Calculated properties

compound & space group & case & method & result \\
\hline
ordered Ga0.125Al0.875Sb & P3m1, no. 156 & - & DFT-HSE06 & theoretical Eg 1.3 eV \\
Hf5Ta2N10 & C2/m & - & DFT-r2SCAN & formation energy -1.5 eV/atom \\
ordered K0.5Li0.5BaOF2 & Cmc2_1, no. 36 & - & DFT-HSE06 & theoretical Eg 4.5 eV \\
Zr5AgIn2 & I4/mcm & (110) surface & DFT-r2SCAN & workfunction 3.8 eV \\
Ta2WMo2O14 & C2/m, no. 12 & - & r2SCAN+rVV10 & formation energy -2.5 eV/atom \\
Ac2CuO4 & I4/mmm, no. 139 & - & DFT-r2SCAN & V/N 15 A^3/atom \\
Cd2Zn2PSe2Br & Pc, no. 7 & - & r2SCAN+rVV10 & net magnetic moment μ 0.0 Bohr magnetons per atom \\
Mn3AlC & Cmcm, no. 63 & - & DFT-r2SCAN & elastic shear modulus 95 GPa; elastic modulus 230 GPa \\
CuFe2Mo3O12 & P-1, no. 2 & - & r2SCAN+U & incompressibility 39 GPa \\
NaCa11Mg32Rh16 & P4mm, no. 99 & - & DFT-r2SCAN & ρ_calc 4.05 g/cm³; energy above the lowest-energy combination of other phases 41 meV atom⁻¹; cohesive energy per atom 3.11 eV/atom; N(EF) 0.41 per eV per atom \\
ScTa3C3 & I4_132, no. 214 & (310) surface plane & DFT-PBEsol & E_surf 2.9 J m⁻² \\
Ti4InAlN2 & Pmmn & - & DFT-r2SCAN & V/N 14 A^3/atom \\